Calculated properties

ZnCdSe2 (space group Pmn2_1, orthorhombic) | WC | orientationally averaged effective hole mass (harmonic average) 0.177 m₀
CoO (space group P63mc), (10-10) surface, 9.3 Å film | PBEsol (remark: not the ground state) | magnetic moment per atom 1.05 μB/atom
(001) Ag8Pt surface (space group I4/mmm, tetragonal), 8.0-Å-thick slab | r2SCAN+SOC (remark: doubtful) | D(E) averaged from about 0.2 eV below to about 0.2 eV above E_F 0.312 states/eV per atom
Cu2BaSi (space group C2/m, monoclinic) | r2SCAN | unit-cell parameter a 7.208 Å | b lattice parameter 4.161 Å | lattice parameter c 6.152 Å | theoretical density 5.721 g/cm^3 | average nearest-neighbor distance 2.609 Å | mean Si–neighbor distance (6 nearest neighbors) 2.425 Å
Ir2Si (space group Pnma, orthorhombic), arsenic dopant on a silicon site, 1/8 substitution | HSE06 | D(E) averaged from about 0.4 eV below to about 0.4 eV above E_F 0.360 states/eV per atom
PdAgSn4 (space group P4/mmm), (101) surface, 15.1 Å film | rev-vdW-DF2 | work function Φ 4.28 eV
(10-10) Bi2In6Ni surface (space group P-62m, hexagonal), 20.6-Å-thick slab | HSE06 (remark: doubtful) | D(E) averaged from about 0.2 eV below to about 0.2 eV above E_F 0.365 states/eV per atom
Pt13Fe3 (space group Amm2, orthorhombic), neutral platinum vacancy defect (site 1 of 7), 32-site supercell, μ_Fe at the Fe-rich limit | PBEsol | E_f 1.25 eV